## Mg2Pt3Al(010) slab (Cmmm), t_film = 12.3 Å
v2-sregTM results
average DOS within approximately ±0.2 eV of the Fermi level: 0.360 states/eV per atom

## LaPdGe2, (001) film, about 9 Å thick, with Y for the outermost La
r²SCAN-L results
average DOS within approximately ±0.2 eV of the Fermi level: 0.491 states/eV per atom